When TiHf5Zr3 [P-62m] is calculated with DFT-r2SCAN, the formation energy is 0.0 eV/atom. We ran DFT-PBEsol on Ta6MnFeIr8 [Immm] and found that its formation energy is -0.5 eV/atom. We ran DFT-PBEsol on Ga2Sn2Bi [I4/mmm] and found that its formation energy is 0.1 eV/atom. When a 2D slab of Pt3PdSe8 [R-3m] (1 layer) is calculated with HSE06+D3(BJ) (remark: doubtful: it includes the strain energy of another functional's geometry), the formation energy is -0.2 eV/atom. As measured, Ce2S3 (phase not stated) has a formation enthalpy of -298.7 kcal/mol (298 K). We ran MACE-MPA-0 (machine-learned potential) on Ce2S3 [Pnma] and found that its formation energy is -2.0 eV/atom. When Ge4Zn2O4Br3Cl [P1] is calculated with r²SCAN+rVV10, the formation energy is -1.2 eV/atom. When Sc2ZrNiCu2Al2Ga [Amm2] is calculated with DFT-r2SCAN, the formation energy is -0.6 eV/atom. When Cd4Sn2Se3S5 [Pm] is calculated with DFT-HSE06, the formation energy is -0.6 eV/atom. We ran r²SCAN+D4 on La4Cs4SeS3Te4 [R3m] and found that its formation energy is -2.0 eV/atom. We ran DFT (LDA) on IrGe2 [Fm-3m] (remark: doubtful: it includes the strain energy of another functional's geometry) and found that its formation energy is -0.3 eV/atom. We ran TM on AlIn2Se3 [P1] (remark: doubtful: it includes the strain energy of another functional's geometry) and found that its formation energy is -0.6 eV/atom. We ran DFT-r2SCAN on Sr2OsRhO6 [R-3] and found that its formation energy is -2.0 eV/atom. When Mo2CoB2 [Immm] is calculated with r²SCAN+rVV10, the formation energy is -0.5 eV/atom. When Ti2RuB2 [P4/mbm] is calculated with DFT (LDA) (remark: doubtful: it includes the strain energy of another functional's geometry), the formation energy is -0.9 eV/atom. We ran r²SCAN+D3(BJ) on a 2D slab of V2SnPt2Se10 [Cm] (1 layer) and found that its formation energy is -0.5 eV/atom. When TaBSe [R-3m] is calculated with rVV10, the formation energy is -0.7 eV/atom.